Task: estimate the r2SCAN+SOC result for Pt5AgSi [P4/mmm].
Answer: energy of formation -0.28 eV per atom

Q: What does r²SCAN give for Sc₂AlHg [Fm3̄m] (in the Sc₂AlIn lattice) (remark: without LO-TO splitting)?
A: The top optical phonon is 256 cm⁻¹.

Task: estimate the PET-MAD-S 1.6 (machine-learned potential) result for CaMg₂S₃ [P3̄m1].
Answer: bulk modulus 73 GPa

Task: estimate the PBEsol result for ScAuCo₄ [F4̄3m].
Answer: lowest optical phonon at the zone centre (negative if imaginary) 115.1 cm⁻¹